{"formula": "RbSrCl3(100)", "sg": "Pnma", "case": "7.9 Å thin film", "xc": "PET-OMat-S (machine-learned potential)", "γ_surf [J m-2]": 0.2}
{"formula": "corundum-type vanadium sesquioxide(11-20)", "sg": "R-3c", "case": "4.8 Å thin film", "xc": "r²SCAN", "γ_surf [J m-2]": 1.5}
{"formula": "Y2Ni2Ga(100)", "sg": "Immm", "case": "6.2 Å thin film", "xc": "r²SCAN", "γ_surf [J m-2]": 1.4}
{"formula": "CaAgGe2", "sg": "P21/m", "case": "(010) surface, 6.4 Å film", "xc": "HISS", "remark": "doubtful: it includes the strain energy of another functional's geometry", "γ_surf [J m-2]": 0.7}
{"formula": "Mn2CrCGe(100)", "sg": "I4/mcm", "case": "5.2 Å thin film", "xc": "PBEsol", "remark": "doubtful", "γ_surf [J m-2]": 2.3}
{"formula": "Fe2Pd3Ni(100)", "sg": "C2/m", "case": "3.9 Å thin film", "xc": "BEEF-vdW", "remark": "doubtful: it includes the strain energy of another functional's geometry", "γ_surf [J m-2]": 1.7}
{"formula": "Rh8Pt", "sg": "I4/mmm", "case": "(100) surface, 8.1 Å film", "xc": "r²SCAN", "γ_surf [J m-2]": 2.6}
{"formula": "Sc3HfSn2C2(11-20)", "sg": "P3m1", "case": "8.3 Å thin film", "xc": "optB88-vdW", "remark": "doubtful: it includes the strain energy of another functional's geometry", "γ_surf [J m-2]": 1.9}
{"formula": "Rb2AgPS4(001)", "sg": "P-1", "case": "10.1 Å thin film", "xc": "HSEsol", "remark": "doubtful: it includes the strain energy of another functional's geometry", "γ_surf [J m-2]": 0.2}
{"formula": "RuPtZnAl(110)", "sg": "F-43m", "case": "4.2 Å thin film", "xc": "rev-vdW-DF2", "remark": "doubtful: it includes the strain energy of another functional's geometry", "γ_surf [J m-2]": 2.1}
{"formula": "Rb2VSe5(001)", "sg": "C2", "case": "4.9 Å thin film", "xc": "PBEsol", "remark": "not the ground state", "γ_surf [J m-2]": 0.2}
{"formula": "VTaNbC3(110)", "sg": "I4mm", "case": "4.4 Å thin film", "xc": "PBEsol", "γ_surf [J m-2]": 1.8}